DFT results

LDA gives TiSnS2Te2 (P3m1) a formation energy of -0.64 eV per atom. OFR2 predicts that RhCu4Al3 (P3m1) has a volume of 13.1 Å³ per atom. GGA-PBEsol gives CsRbPdF4 (Pmmm) a formation energy of -2.18 eV per atom. HSE12s gives Al4RhNi (I4/mmm, No. 139) (at the lattice parameters of Mg4RhNi) a calculated band gap of 0.00 eV. HSE06 predicts that YCo2Si2 (I4/mmm, No. 139) (at the lattice parameters of CaCo2Si2) (remark: without LO-TO splitting) has a highest zone-center phonon of 409 cm⁻¹. r²SCAN predicts that TiSnS4 (P2221) (remark: without LO-TO splitting) has a highest zone-center phonon of 435 cm⁻¹. r²SCAN predicts that barium nickel trioxide (P6_3mc, No. 186) (+2.4% [1-100] uniaxial strain) (remark: doubtful) has a lowest optical phonon at the zone centre (negative if imaginary) of 28.00 cm⁻¹, a mean electronic relative permittivity of 5.498 and a long-wavelength refractive index (mean over directions) of 2.345. optB86b-vdW predicts that LuInV2O8 (I-4, No. 82) has an energy of mixing from LuVO4 and InVO4 in the I41/a structure of 2.123 meV/atom.